DFT results

Calculations on Bi₃Sb (R3m) (+1.5% biaxial strain in the (0001) plane, other dimensions held) with B3LYP yield a calculated band gap of 0.0 eV.

With PBE, we obtain for A-La₂O₃ (+2% uniaxial strain along [0001], other dimensions held) a ΔE vs. the undeformed cell of 2.328 meV/atom and a σ_uniaxial (tensile > 0) of 2.517 GPa.